Simulation summary

ωB97M-V/SMD//B3LYP-D4 with no outer waters and a literature proton hydration energy run on the aqueous equilibrium [Zn(C2HO4)(H2O)4]⁺ ⇌ [Zn(C2O4)(H2O)4] + H⁺, ligand, in any protonation state: oxalate (remark: this method missed its lab check; the method's mean absolute error on like measurements is 4.1 log units) finished: negative base-10 logarithm of the acid dissociation constant at 25 °C = -1.5, ΔG°_rxn(25 °C) = -8.7 kJ/mol
r²SCAN run on As1 Nb1 in #109, suspended 0.62 nm diameter [100]-oriented nanowire, 6 atoms per repeat, as Nb3As3 finished: N_broken/N_bulk for bonds no longer than 3.16 Å in the ideal cut = 33 %, share of atoms with fewer nearest neighbours than in the bulk (ideal cut) = 100 %
CCSD(T)//ωB97X-D3(BJ) run on gaseous Fe(CO)2, name: dicarbonyliron (remark: not checked against measurements; a large triples correction; spin-contaminated) finished: first vertical ionization energy = 6.75 eV
GGA-PBEsol run on Rh in #225, random distribution of P on the Rh sublattice, 2.9 per 100 lattice sites finished: g(EF), electronic density of states per atom at the Fermi level = 1.2 states/(eV atom)